AgBiOTe (space group P4/nmm)
functional: r2SCAN
single-axis rms displacement u_rms (Ag, 0 K): 0.047 Å
single-axis rms displacement u_rms (Bi, 0 K): 0.039 Å
single-axis rms displacement u_rms (O, 0 K): 0.061 Å
single-axis rms displacement u_rms (Te, 0 K): 0.041 Å